Simulation summary

formula & system & method & remark & result \\
\hline
bare TiN(100) & ordered monolayer of the phosphonic acid C18H39O3P (R-PO(OH)2 → RPO3* + H2, R = octadecyl), 3.2 molecules per nm², 2 per cell & rev-vdW-DF2 & this kind of calculation missed its lab check; such changes were mostly too negative & ΔΦ 0.71 eV \\
bare Cu(100) substrate & ordered monolayer of the carboxylic acid C12H24O2 (R-COOH → RCOO* + ½ H2, R = undecyl), molecular coverage 4.51 nm⁻², 2 per periodic cell & BEEF-vdW on rev-vdW-DF2 geometries & this kind of calculation missed its lab check; such changes were mostly too negative & ΔΦ -0.57 eV \\
clean Cu$_{2}$O(111) surface & ordered monolayer of the thiol C11H22S (R-SH → RS* + H*, R = undec-10-enyl, H* on a surface anion), molecular coverage 4.84 nm⁻², 3 per periodic cell & r²SCAN+rVV10 on rev-vdW-DF2 geometries & this kind of calculation missed its lab check; such changes were mostly too negative; a non-stoichiometric surface may be more stable; the molecules pull a cation off the surface, and may etch it & ΔΦ (vacuum level shift, no band bending) -1.01 eV \\
bare Mo(110) substrate & ordered monolayer of the carboxylic acid C13H26O2 (R-COOH → RCOO* + ½ H2, R = dodecyl), molecular coverage 4.77 nm⁻², 1 per periodic cell & BEEF-vdW on rev-vdW-DF2 geometries & this kind of calculation missed its lab check; such changes were mostly too negative; a carboxylate has bent over, and binds through its carbon too & ΔΦ -0.72 eV \\
bare (101) surface of anatase TiO$_{2}$ & ordered monolayer of the thiol C12H10S (R-SH → RS* + H*, R = biphenyl-4-yl, H* on a surface anion), molecular coverage 5.17 nm⁻², 2 per periodic cell & optB88-vdW on rev-vdW-DF2 geometries & this kind of calculation missed its lab check; such changes were mostly too negative & ΔΦ (vacuum level shift, no band bending) -1.12 eV \\
(101)-oriented α-cristobalite SiO$_{2}$ with 4.9 × 10¹⁴ single ≡Si-OH groups per cm² & ordered monolayer of the silanetriol C12H28O3Si (O-H* + R-Si(OH)3 → O-Si(OH)2R* + H2O, R = dodecyl), molecular coverage 2.45 nm⁻², 1 per periodic cell & optB88-vdW on rev-vdW-DF2 geometries & this kind of calculation missed its lab check; such changes were mostly too negative; the silanes aren't cross-linked & ΔΦ (vacuum level shift, no band bending) 0.22 eV \\
bare W(110) substrate & ordered monolayer of the carboxylic acid C19H38O2 (R-COOH → RCOO* + ½ H2, R = octadecyl), molecular coverage 3.54 nm⁻², 1 per periodic cell & rev-vdW-DF2 & this kind of calculation missed its lab check; such changes were mostly too negative; a carboxylate has bent over, and binds through its carbon too & ΔΦ -1.10 eV \\
bare α-Al$_{2}$O$_{3}$(0001) slab & ordered monolayer of the phosphonic acid C6H7O3P (R-PO(OH)2 → RPO3H* + H*, R = phenyl, H* on a surface anion), molecular coverage 3.41 nm⁻², 2 per periodic cell & rev-vdW-DF2 & this kind of calculation missed its lab check; such changes were mostly too negative; protons moved, so the layer isn't quite the equation's product; includes a rearrangement of the surface & ΔΦ (vacuum level shift, no band bending) -0.70 eV \\